Compound  Symmetry  System  Theory  Result
Rb₂I₂BrCl  Cm  shear strain of +2.25% between the [001] and [010] directions  DFT-PBEsol  energy relative to the unstrained cell 0.563 meV/atom; shear stress 0.192 GPa
AgSc₂AsSe₂  I4̄m2  under uniaxial strain of +2% in the [100] direction  optB88-vdW  energy relative to the unstrained cell 0.801 meV/atom; uniaxial stress, positive in tension 0.467 GPa
titanite-type CaGe2O5  C2/c  -1% uniaxial strain along [010]  rigid-ion Morse (force field)  energy relative to the unstrained cell 0.834 meV/atom; uniaxial stress, positive in tension -2.248 GPa
HfFeNiSi2  I-4m2  -2.4% uniaxial strain along [001], other dimensions held  PET-OMat-S (machine-learned potential)  energy relative to the unstrained cell 7.514 meV/atom; uniaxial stress, positive in tension -7.642 GPa